First-principles data

r2SCAN predicts that AgY2Mg (P4/mmm, No. 123) has a resistivity times mean free path, ρλ (in the basal plane) of 13.27 10⁻¹⁶ Ω m² and a resistivity times mean free path, ρλ (along c) of 18.17 10⁻¹⁶ Ω m².

r2SCAN gives ZnNbTiHf (P4mm, No. 99) a resistivity times mean free path, ρλ (in the basal plane) of 6.774 10⁻¹⁶ Ω m² and a resistivity times mean free path, ρλ (along c) of 19.99 10⁻¹⁶ Ω m².

PBEsol predicts that Au2Ti (P4/nmm, No. 129) has a resistivity times mean free path, ρλ (in the basal plane) of 11.21 10⁻¹⁶ Ω m², a resistivity times mean free path, ρλ (along c) of 37.16 10⁻¹⁶ Ω m² and a Poisson's ratio (Hill average) of 0.361.

r2SCAN predicts that ZnRh2Ir (I4/mmm, No. 139) has a resistivity times mean free path, ρλ (in the basal plane) of 9.895 10⁻¹⁶ Ω m² and a resistivity times mean free path, ρλ (along c) of 11.56 10⁻¹⁶ Ω m².

PBEsol predicts that Pt (Fm-3m) (+1% uniaxial strain along [001]) has a resistivity times mean free path, ρλ (in the basal plane) of 3.433 10⁻¹⁶ Ω m², a resistivity times mean free path, ρλ (along c) of 3.498 10⁻¹⁶ Ω m², an energy relative to the unstrained cell of 0.790 meV/atom and a uniaxial stress, positive in tension of 1.681 GPa.

PBEsol gives InGaAsSb (P4mm) a resistivity times mean free path, ρλ (in the basal plane) of 10.69 10⁻¹⁶ Ω m² and a resistivity times mean free path, ρλ (along c) of 46.87 10⁻¹⁶ Ω m².

PBEsol predicts that CuAgLi (P3m1, No. 156) (on the lattice of PdAgCu) has a resistivity times mean free path, ρλ (in the basal plane) of 7.452 10⁻¹⁶ Ω m² and a resistivity times mean free path, ρλ (along c) of 16.29 10⁻¹⁶ Ω m².

PBEsol predicts that Al3CuPt2 (P-3m1, No. 164) has a resistivity times mean free path, ρλ (in the basal plane) of 11.11 10⁻¹⁶ Ω m², a resistivity times mean free path, ρλ (along c) of 22.43 10⁻¹⁶ Ω m², a Poisson's ratio (Hill average) of 0.378, a longitudinal speed of sound in a polycrystal of 4.709 km/s, a transverse speed of sound in a polycrystal of 2.088 km/s and an elastic Debye temperature of 291.9 K.

r2SCAN gives TiZr2 (I4/mmm) (on the lattice of HfZr2) a resistivity times mean free path, ρλ (in the basal plane) of 7.103 10⁻¹⁶ Ω m² and a resistivity times mean free path, ρλ (along c) of 12.25 10⁻¹⁶ Ω m².

PBEsol gives InGeTe2 (R-3m, No. 166) (+3% biaxial strain in the (0001) plane) a resistivity times mean free path, ρλ (in the basal plane) of 16.34 10⁻¹⁶ Ω m², a resistivity times mean free path, ρλ (along c) of 13.29 10⁻¹⁶ Ω m², an energy relative to the unstrained cell of 8.680 meV/atom and a mean in-plane stress, positive in tension of 1.684 GPa.

r2SCAN gives GaPdAg (P-6m2, No. 187) a resistivity times mean free path, ρλ (in the basal plane) of 8.565 10⁻¹⁶ Ω m² and a resistivity times mean free path, ρλ (along c) of 11.37 10⁻¹⁶ Ω m².

PBEsol gives CuAu (P-3m1) (on the lattice of PtAu) a resistivity times mean free path, ρλ (in the basal plane) of 7.285 10⁻¹⁶ Ω m² and a resistivity times mean free path, ρλ (along c) of 16.56 10⁻¹⁶ Ω m².